Calculated properties

| compound | symmetry | theory | result |
|---|---|---|---|
| BeCdSi2As4 | I-4, No. 82 | evGW0 from r2SCAN | minimum vertical QP gap in eigenvalue-only self-consistent GW with fixed W (evGW0) 2.10 eV |
| ordered Hg0.25Cd0.75O | Pmn2_1, No. 31 | the study of doping limits (r2SCAN, against HSE06's band edges) | EC − EF at the n-type doping limit -1.58 eV; p-type dopability limit above the valence band edge 0.78 eV |